First-principles data

Li$_{2}$O$_{7}$Os$_{2}$Sr in I4/mmm, no. 139
functional: r²SCAN linear response, mean field
Néel temperature in the mean-field approximation (linear response): 985 K

CuSr in P6/mmm, no. 191
functional: r2SCAN meta-GGA
volume per atom: 32.5 Å^3/atom